[r²SCAN] gold scandium oxide AuScO2 [R-3m, no. 166]: formation energy = -2.44 eV per atom
[r2SCAN+rVV10] ScSeBr [Pmmn, no. 59]: formation energy = -1.96 eV per atom
[r²SCAN] samarium hafnium nitride Sm2HfN3 [Immm, no. 71]: formation energy = -1.57 eV per atom
[r2SCAN+rVV10] SrAg2SiS4 [I222, no. 23]: formation energy = -1.02 eV per atom
[r2SCAN+U] calcium vanadium oxide CaV7O8 [Fm-3m, no. 225]: formation energy = -2.25 eV per atom
[r2SCAN+rVV10] BeGa2Te4 [I-4]: formation energy = -0.41 eV per atom
[r2SCAN+U] PbMnO3 [P63mc]: formation energy = -1.61 eV per atom
[r²SCAN] calcium protactinium nitride Ca2PaN3 [Cmcm, no. 63]: formation energy = -1.33 eV per atom
[r²SCAN] CsCa4Nb5WO20 [P-1]: formation energy = -2.99 eV per atom
[r2SCAN+rVV10] Ti-Sn compound TiSn2 [Fddd, no. 70]: formation energy = -0.24 eV per atom
[r²SCAN] Sb2O3 [R-3c]: formation energy = -1.31 eV per atom; vs observed: Sb4O6 (solid I): formation enthalpy = -1417.1 kJ/mol, or -1.4687 eV/atom (298 K)
[PBEsol] Sr-Ir compound Sr2Ir [I4/mcm, no. 140]: formation energy = -0.04 eV per atom
[r²SCAN] tantalum gold nitride Ta6Au3N2 [P6_3/mcm, no. 193]: formation energy = -0.50 eV per atom
[r²SCAN] strontium silver beryllium fluoride Sr7Ag24BeF48 [Cm, no. 8]: formation energy = -2.04 eV per atom
[r²SCAN] CoRhZnTe [P-4m2]: formation energy = -0.16 eV per atom
[r2SCAN+rVV10] strontium oxide Sr5O4 [C2/m, no. 12]: formation energy = -2.61 eV per atom
[r²SCAN] Ni2Pd6CuAu3Al6 [Amm2, no. 38]: formation energy = -0.62 eV per atom
[HSE06] Zn5SbO7F [P213]: formation energy = -1.62 eV per atom
[r2SCAN+rVV10] Ga2HfTeSe3 [P3m1, no. 156]: formation energy = -0.94 eV per atom
[r2SCAN+rVV10] yttrium cadmium selenide Y2CdSe4 [Cmc2_1, no. 36]: formation energy = -1.74 eV per atom
[r²SCAN] osmium zinc aluminum silicide Os4ZnAl6Si [P1, no. 1]: formation energy = -0.51 eV per atom
[r²SCAN] KB5C [P3_1, no. 144]: formation energy = -0.17 eV per atom
[r²SCAN] beryllium aluminum carbide BeAl2C2 [P3m1, no. 156]: formation energy = -0.12 eV per atom
[r²SCAN] Ir-Ga compound Ir2Ga [Pnma, no. 62]: formation energy = -0.21 eV per atom
[r²SCAN] palladium ruthenium fluoride PdRuF6 [R-3, no. 148]: formation energy = -1.79 eV per atom
[r2SCAN+rVV10] bismuth niobium selenide Bi6Nb5Se16 [Cm, no. 8]: formation energy = -0.70 eV per atom
[r2SCAN+rVV10] barium strontium beryllium oxide Ba2SrBeO4 [P-3c1, no. 165]: formation energy = -2.95 eV per atom
[r²SCAN] holmium tungsten oxide Ho2W3O12 [R-3c, no. 167]: formation energy = -2.87 eV per atom
[r²SCAN] NaLiTeS3 [P21/c]: formation energy = -0.81 eV per atom
[r²SCAN] sodium yttrium aluminum carbide NaY2Al7C7 [P-6m2, no. 187]: formation energy = -0.34 eV per atom
[HSE06] gallium aluminum oxide GaAlO3 [R3c, no. 161]: formation energy = -2.54 eV per atom
[r2SCAN+rVV10] actinium silver sulfide Ac5AgS4 [P4/mmm, no. 123]: formation energy = -1.87 eV per atom